Computed values

gaseous W(PF3), name: (trifluorophosphine)tungsten
functional: PBE0-D3(BJ)//ωB97X-D3(BJ)
remark: a ground state's spin is unsure
relative electronic energy of the septet state (quintet = 0): 0.02 eV

gaseous Mo(OEt)⁻, quintet, anion of: ethoxomolybdenum
functional: ωB97M-V//ωB97X-D3(BJ)
relative electronic energy of the septet state (quintet = 0): 0.30 eV

gaseous FeOCl⁺, quintet, cation of: chlorooxoiron
functional: ωB97M-V//ωB97X-D3(BJ)
relative electronic energy of the septet state (quintet = 0): 0.36 eV

gaseous CrH⁻, quintet, anion of: chromium monohydride
functional: ωB97M-V//ωB97X-D3(BJ)
remark: a ground state's spin is unsure; spin-contaminated
relative electronic energy of the septet state (quintet = 0): 0.13 eV

gaseous Fe(acac)⁻, quintet, anion of: (acetylacetonato)iron
functional: B2GP-PLYP-D3(BJ)//ωB97X-D3(BJ)
relative electronic energy of the septet state (quintet = 0): 0.30 eV

gaseous Mo(OMe)⁻, quintet, anion of: methoxomolybdenum
functional: B2GP-PLYP-D3(BJ)//ωB97X-D3(BJ)
relative electronic energy of the septet state (quintet = 0): 0.28 eV

gaseous MnO⁺, quintet, cation of: manganese monoxide
functional: PBE0-D3(BJ)//ωB97X-D3(BJ)
relative electronic energy of the septet state (quintet = 0): 0.48 eV

gaseous WI⁻, quintet, anion of: tungsten monoiodide
functional: r2SCAN-D4//ωB97X-D3(BJ)
remark: a ground state's spin is unsure
relative electronic energy of the septet state (quintet = 0): -0.22 eV